{"formula": "aminated monoclinic HfO₂(001) slab with 3.8 NH₂ and 3.8 OH per nm², both in bridge sites", "case": "surface Hf atom (bonded to 5 O and N, and to O of the adsorbate; 1.2 Å below the adsorbate-free surface's top heavy atom) beside adsorbed atomic O, adsorbed at an areal density of 0.95/nm²", "xc": "r2SCAN ΔSCF on r2SCAN+rVV10 geometries", "remark": "its lab check passed, but had no case like this; the surface is metastable, as it has a lower form; its calibration, in a metal, may not carry over; at best metastable, as a reacted form is lower; a bond of the surface opens; less sure for a transition metal in a compound", "core-level Hf 4f7/2 binding energy (from the vacuum level of the adsorbate-free surface, calibrated to one measured line) [eV]": 20.46}